First-principles data

Ba3In2Ge2 (barium indium germanide) [Immm]
functional: DFT-r2SCAN
calculated density: 5.39 g/cm^3
energy above the lowest-energy combination of other phases: 32 meV atom⁻¹
energy of cohesion: 3.33 eV atom⁻¹
total DOS at the Fermi energy: 0.36 per eV per atom

La3Po4 [I-43d]
functional: DFT-r2SCAN
calculated density: 8.42 g/cm^3
energy above the lowest-energy combination of other phases: 20 meV atom⁻¹
energy of cohesion: 4.46 eV atom⁻¹
total DOS at the Fermi energy: 1.07 per eV per atom

MgHfBi intermetallic [P4/nmm]
functional: DFT-r2SCAN
calculated density: 9.48 g/cm^3
energy above the lowest-energy combination of other phases: 16 meV atom⁻¹
energy of cohesion: 3.75 eV atom⁻¹
total DOS at the Fermi energy: 0.33 per eV per atom

In2LiPS2 [I-4m2]
functional: r2SCAN+rVV10
calculated density: 3.92 g/cm^3
energy above the lowest-energy combination of other phases: 13 meV atom⁻¹
energy of cohesion: 3.62 eV atom⁻¹

Li2Rh3PdBi3 intermetallic [P63/mcm]
functional: r2SCAN+rVV10
calculated density: 11.13 g/cm^3
energy above the lowest-energy combination of other phases: 65 meV atom⁻¹
energy of cohesion: 3.91 eV atom⁻¹
total DOS at the Fermi energy: 0.24 per eV per atom

K2CoInH6 (potassium cobalt indium hydride) [Fm-3m]
functional: DFT-r2SCAN
calculated density: 3.41 g/cm^3
energy above the lowest-energy combination of other phases: 83 meV atom⁻¹
energy of cohesion: 2.43 eV atom⁻¹

BaSi6 [C2/m]
functional: r2SCAN+rVV10
calculated density: 3.28 g/cm^3
energy above the lowest-energy combination of other phases: 73 meV atom⁻¹
energy of cohesion: 4.57 eV atom⁻¹
total DOS at the Fermi energy: 0.06 per eV per atom

CaSnO3 (calcium tin oxide) [R3c]
functional: DFT-r2SCAN
calculated density: 5.43 g/cm^3
energy above the lowest-energy combination of other phases: 27 meV atom⁻¹
energy of cohesion: 5.25 eV atom⁻¹
experiment: CaSnO3 (perovskite type, Pnma): density = 5.572 g/cm³ (X-ray cell volume)

GeMn3S4 [I4/mmm]
functional: r2SCAN+rVV10
calculated density: 4.32 g/cm^3
energy above the lowest-energy combination of other phases: 61 meV atom⁻¹
energy of cohesion: 4.19 eV atom⁻¹

NaMgHgBi intermetallic [F-43m]
functional: DFT-r2SCAN
calculated density: 7.64 g/cm^3
energy of cohesion: 1.71 eV atom⁻¹

GeRu2Se2Sn [Pm]
functional: r2SCAN+rVV10
calculated density: 8.30 g/cm^3
energy above the lowest-energy combination of other phases: 56 meV atom⁻¹
energy of cohesion: 4.72 eV atom⁻¹

KYS2 (potassium yttrium sulfide) [R-3m]
functional: DFT-PBE
calculated density: 3.05 g/cm^3
energy above the lowest-energy combination of other phases: -186 meV atom⁻¹
energy of cohesion: 4.71 eV atom⁻¹

PbCu2O2 (lead copper oxide) [C2/c]
functional: DFT-r2SCAN
calculated density: 8.09 g/cm^3
energy above the lowest-energy combination of other phases: 11 meV atom⁻¹
energy of cohesion: 4.05 eV atom⁻¹

K2NiF4-type F4K2Zn
functional: rev-vdW-DF2
calculated density: 3.35 g/cm^3
energy above the lowest-energy combination of other phases: -3 meV atom⁻¹

Li4TiO4 (lithium titanium oxide) [Cmcm]
functional: r2SCAN+rVV10
calculated density: 2.64 g/cm^3
energy above the lowest-energy combination of other phases: 4 meV atom⁻¹
energy of cohesion: 5.14 eV atom⁻¹

KNaSSe2 [P21]
functional: r2SCAN+rVV10
calculated density: 3.24 g/cm^3
energy above the lowest-energy combination of other phases: 23 meV atom⁻¹
energy of cohesion: 2.98 eV atom⁻¹

La3MgSb5 (lanthanum magnesium antimonide) [P63/mcm]
functional: r2SCAN+rVV10
calculated density: 6.86 g/cm^3
energy above the lowest-energy combination of other phases: 63 meV atom⁻¹
energy of cohesion: 4.23 eV atom⁻¹
total DOS at the Fermi energy: 0.57 per eV per atom

ZrTi2H4 (zirconium titanium hydride) [Fd-3m]
functional: DFT-r2SCAN
calculated density: 4.73 g/cm^3
energy above the lowest-energy combination of other phases: -20 meV atom⁻¹
energy of cohesion: 4.02 eV atom⁻¹
total DOS at the Fermi energy: 0.05 per eV per atom

Ca2YO3 (calcium yttrium oxide) [C2/m]
functional: DFT-r2SCAN
calculated density: 4.38 g/cm^3
energy above the lowest-energy combination of other phases: 95 meV atom⁻¹
energy of cohesion: 5.93 eV atom⁻¹
total DOS at the Fermi energy: 0.23 per eV per atom

MoTc3Al2B4 (molybdenum technetium aluminum boride) [Amm2]
functional: DFT-r2SCAN
calculated density: 7.78 g/cm^3
energy of cohesion: 6.16 eV atom⁻¹
total DOS at the Fermi energy: 0.288 per eV per atom

CsAgH2 (cesium silver hydride) [R-3m]
functional: r2SCAN+rVV10
calculated density: 3.42 g/cm^3
energy of cohesion: 2.20 eV atom⁻¹

Zr4RuOsSi4 (zirconium ruthenium osmium silicide) [Cm]
functional: DFT-r2SCAN
calculated density: 7.51 g/cm^3
energy above the lowest-energy combination of other phases: 21 meV atom⁻¹
energy of cohesion: 6.51 eV atom⁻¹
total DOS at the Fermi energy: 0.37 per eV per atom

Th3In5 intermetallic [Cmcm]
functional: DFT-r2SCAN
calculated density: 9.49 g/cm^3
energy above the lowest-energy combination of other phases: -54 meV atom⁻¹
energy of cohesion: 4.22 eV atom⁻¹
total DOS at the Fermi energy: 0.48 per eV per atom

antiperovskite CMgNi3
functional: DFT-PBEsol
calculated density: 6.57 g/cm^3
total DOS at the Fermi energy: 1.07 per eV per atom

Ba5Ge2S19Zr5 [P21]
functional: DFT-r2SCAN
calculated density: 4.12 g/cm^3
energy above the lowest-energy combination of other phases: 33 meV atom⁻¹
energy of cohesion: 5.09 eV atom⁻¹

K2PdP2 (potassium palladium phosphide) [Cmcm]
functional: DFT-r2SCAN
calculated density: 2.98 g/cm^3
energy of cohesion: 3.15 eV atom⁻¹
experiment: density = 3.142 g/cm³ (K2PdAs2 type, X-ray)

ordered Hf0.5Ti0.5O2 [Pnc2]
functional: DFT-r2SCAN
calculated density: 7.13 g/cm^3
energy of cohesion: 7.27 eV atom⁻¹
experiment: Hf0.5Ti0.5O2 (Pbcn): density = 7.21 g/cm³

Al2C2Ge [P-3m1]
functional: DFT-r2SCAN
calculated density: 3.97 g/cm^3
energy above the lowest-energy combination of other phases: 622 meV atom⁻¹
energy of cohesion: 4.79 eV atom⁻¹
total DOS at the Fermi energy: 0.14 per eV per atom

Sr2RhH6 [Fm-3m]
functional: DFT-r2SCAN
calculated density: 4.31 g/cm^3
energy above the lowest-energy combination of other phases: -12 meV atom⁻¹
energy of cohesion: 3.21 eV atom⁻¹
total DOS at the Fermi energy: 0.15 per eV per atom

CoTaO4 [P2/c]
functional: DFT-r2SCAN
calculated density: 8.40 g/cm^3
energy above the lowest-energy combination of other phases: 58 meV atom⁻¹
energy of cohesion: 6.30 eV atom⁻¹

BaH2I2Sr [P4mm]
functional: DFT-r2SCAN
calculated density: 4.79 g/cm^3
energy of cohesion: 3.23 eV atom⁻¹

Cs2HfCl6 [Fm-3m]
functional: r2SCAN+rVV10
calculated density: 4.00 g/cm^3
energy above the lowest-energy combination of other phases: -76 meV atom⁻¹
energy of cohesion: 4.20 eV atom⁻¹
experiment: density = 3.9 g/cm³ (single crystal)